Formula & Symmetry & Theory & Result \\
\hline
O2TeTh2 & #139 & r²SCAN+rVV10 & width of the photon-energy interval showing hyperbolic behaviour 0.00 eV; CIELAB chroma C*_ab 10; CIELAB L* 45; CIELAB a* 10; b* value -3; smallest principal value of ħω_p 1.63 eV \\
In2Mg2Pd & #123 & r²SCAN+rVV10 & width of the photon-energy interval showing hyperbolic behaviour 0.00 eV; CIELAB chroma C*_ab 4; CIELAB L* 93; CIELAB a* -1; b* value 4; smallest principal value of ħω_p 5.71 eV \\
Rb2S2Se6Zr5 & #164 & r2SCAN meta-GGA & width of the photon-energy interval showing hyperbolic behaviour 0.79 eV; CIELAB chroma C*_ab 16; CIELAB L* 63; CIELAB a* 9; b* value 13; smallest principal value of ħω_p 0.07 eV \\
IrSbSc & #62 & r2SCAN meta-GGA & width of the photon-energy interval showing hyperbolic behaviour 0.00 eV; CIELAB chroma C*_ab 2; CIELAB L* 70; CIELAB a* -2; b* value -1; smallest principal value of ħω_p 2.72 eV \\
B2 TeTh & - & r2SCAN meta-GGA & width of the photon-energy interval showing hyperbolic behaviour 0.00 eV; CIELAB chroma C*_ab 13; CIELAB L* 67; CIELAB a* 3; b* value 13; smallest principal value of ħω_p 4.32 eV \\
ZrPtAl & Pnma & r2SCAN meta-GGA & width of the photon-energy interval showing hyperbolic behaviour 0.00 eV; CIELAB chroma C*_ab 5; CIELAB L* 75; CIELAB a* 1; b* value 5; smallest principal value of ħω_p 2.75 eV \\
CaMg & #221 & r2SCAN meta-GGA & width of the photon-energy interval showing hyperbolic behaviour 0.00 eV; CIELAB chroma C*_ab 0.00; CIELAB L* 81; CIELAB a* 0.00; b* value 0.00; smallest principal value of ħω_p 5.96 eV \\
Cl6NZr4 & #164 & r²SCAN+rVV10 & width of the photon-energy interval showing hyperbolic behaviour 0.46 eV; CIELAB chroma C*_ab 11; CIELAB L* 69; CIELAB a* -8; b* value -7; smallest principal value of ħω_p 0.00 eV \\
PdSn & Pnma & r2SCAN meta-GGA & width of the photon-energy interval showing hyperbolic behaviour 0.00 eV; CIELAB chroma C*_ab 1; CIELAB L* 82; CIELAB a* 0.00; b* value 1; smallest principal value of ħω_p 4.76 eV \\
Ca3In & #221 & r2SCAN meta-GGA & width of the photon-energy interval showing hyperbolic behaviour 0.00 eV; smallest principal value of ħω_p 2.70 eV \\
ClO2Os & #63 & r2SCAN meta-GGA & width of the photon-energy interval showing hyperbolic behaviour 0.88 eV; CIELAB chroma C*_ab 19; CIELAB L* 69; CIELAB a* 10; b* value 16; smallest principal value of ħω_p 0.59 eV \\
YPtIn2 & Cmcm & r2SCAN meta-GGA & width of the photon-energy interval showing hyperbolic behaviour 0.00 eV; CIELAB chroma C*_ab 2; CIELAB L* 78; CIELAB a* 2; b* value 2; smallest principal value of ħω_p 3.32 eV \\
BaIn2Pt2 & #139 & r²SCAN+rVV10 & width of the photon-energy interval showing hyperbolic behaviour 0.00 eV; CIELAB chroma C*_ab 11; CIELAB L* 74; CIELAB a* 11; b* value -1; smallest principal value of ħω_p 4.66 eV \\
Bi2TeI & R-3m & r2SCAN meta-GGA & width of the photon-energy interval showing hyperbolic behaviour 0.00 eV; CIELAB chroma C*_ab 6; CIELAB L* 76; CIELAB a* -1; b* value -6; solar absorptance of a flat surface 51 % \\
Na3Pt2Ti & #123 & r2SCAN meta-GGA & width of the photon-energy interval showing hyperbolic behaviour 0.00 eV; CIELAB chroma C*_ab 8; CIELAB L* 78; CIELAB a* -2; b* value 7; smallest principal value of ħω_p 3.59 eV \\
As4CdPd3Sr3 & #47 & r2SCAN meta-GGA & width of the photon-energy interval showing hyperbolic behaviour 0.00 eV; CIELAB chroma C*_ab 2; CIELAB L* 70; CIELAB a* -1; b* value -2; smallest principal value of ħω_p 3.04 eV \\
CNb2S2 & #166 & r2SCAN meta-GGA & width of the photon-energy interval showing hyperbolic behaviour 0.82 eV; CIELAB chroma C*_ab 6; CIELAB L* 65; CIELAB a* -3; b* value -6; smallest principal value of ħω_p 1.84 eV \\
As4TaW & #8 & r2SCAN meta-GGA & width of the photon-energy interval showing hyperbolic behaviour 0.10 eV; CIELAB chroma C*_ab 0.00; CIELAB L* 74; CIELAB a* 0.00; b* value 0.00; smallest principal value of ħω_p 2.56 eV \\
AlTe5Tl2Zn & #44 & r²SCAN+rVV10 & width of the photon-energy interval showing hyperbolic behaviour 1.23 eV; CIELAB chroma C*_ab 12; CIELAB L* 56; CIELAB a* -1; b* value -12; smallest principal value of ħω_p 0.03 eV \\
LiGe & I41/amd & r2SCAN meta-GGA & width of the photon-energy interval showing hyperbolic behaviour 0.00 eV; CIELAB chroma C*_ab 0.00; CIELAB L* 81; CIELAB a* 0.00; b* value 0.00; smallest principal value of ħω_p 5.46 eV \\
ScZrPCl2 & P3m1 & r²SCAN+rVV10 & width of the photon-energy interval showing hyperbolic behaviour 1.34 eV; CIELAB chroma C*_ab 12; CIELAB L* 64; CIELAB a* 2; b* value 12; smallest principal value of ħω_p 0.40 eV \\
GaMg2Pt & #194 & r2SCAN meta-GGA & width of the photon-energy interval showing hyperbolic behaviour 0.10 eV; CIELAB chroma C*_ab 4; CIELAB L* 78; CIELAB a* -3; b* value 2; smallest principal value of ħω_p 2.94 eV \\
LiPd2Zr & #123 & r2SCAN meta-GGA & width of the photon-energy interval showing hyperbolic behaviour 0.00 eV; CIELAB chroma C*_ab 4; CIELAB L* 76; CIELAB a* 2; b* value 3; smallest principal value of ħω_p 4.30 eV \\
P5ReTa4 & #87 & r2SCAN meta-GGA & width of the photon-energy interval showing hyperbolic behaviour 0.00 eV; CIELAB chroma C*_ab 6; CIELAB L* 83; CIELAB a* 2; b* value 6; smallest principal value of ħω_p 3.05 eV \\
AlLi8N & #156 & r2SCAN meta-GGA & width of the photon-energy interval showing hyperbolic behaviour 0.00 eV; CIELAB chroma C*_ab 3; CIELAB L* 97; CIELAB a* -2; b* value 3; smallest principal value of ħω_p 1.00 eV \\
AuLiMg2 & #216 & r2SCAN meta-GGA & width of the photon-energy interval showing hyperbolic behaviour 0.00 eV; CIELAB chroma C*_ab 12; CIELAB L* 83; CIELAB a* 6; b* value -10; smallest principal value of ħω_p 7.59 eV \\
Pd9In2Sn & P4/mmm & r2SCAN meta-GGA & width of the photon-energy interval showing hyperbolic behaviour 0.00 eV; CIELAB chroma C*_ab 4; CIELAB L* 85; CIELAB a* 1; b* value 4; smallest principal value of ħω_p 4.07 eV \\
Li2NiSn2 & I41/amd & r2SCAN meta-GGA & width of the photon-energy interval showing hyperbolic behaviour 0.00 eV; CIELAB chroma C*_ab 6; CIELAB L* 70; CIELAB a* -3; b* value -5; smallest principal value of ħω_p 4.72 eV \\
Bi4Pt3Te2 & #157 & r2SCAN meta-GGA & width of the photon-energy interval showing hyperbolic behaviour 0.00 eV; CIELAB chroma C*_ab 3; CIELAB L* 81; CIELAB a* -1; b* value -3; smallest principal value of ħω_p 4.40 eV \\
Ga2PtZr2 & #127 & r2SCAN meta-GGA & width of the photon-energy interval showing hyperbolic behaviour 0.00 eV; CIELAB chroma C*_ab 2; CIELAB L* 76; CIELAB a* -1; b* value -1; smallest principal value of ħω_p 2.03 eV \\
LiSn & #221 & r²SCAN+rVV10 & width of the photon-energy interval showing hyperbolic behaviour 0.00 eV; CIELAB chroma C*_ab 2; CIELAB L* 97; CIELAB a* 0.00; b* value 2; smallest principal value of ħω_p 9.25 eV \\
Li2CaIn & Fm-3m & r²SCAN+rVV10 & width of the photon-energy interval showing hyperbolic behaviour 0.00 eV; CIELAB chroma C*_ab 2; CIELAB L* 73; CIELAB a* -2; b* value 0.00; smallest principal value of ħω_p 4.20 eV \\